CsCl-type PdSc / r2SCAN+SOC (remark: not checked against measurements) / ballistic conductance per unit area across the (001) plane 0.835 ×10¹⁵ S/m² / ballistic conductance per unit area across the (110) plane 0.949 ×10¹⁵ S/m² / ballistic conductance per unit area across the (111) plane 1.01 ×10¹⁵ S/m² / orientation-averaged ballistic conductance per unit area 0.945 ×10¹⁵ S/m²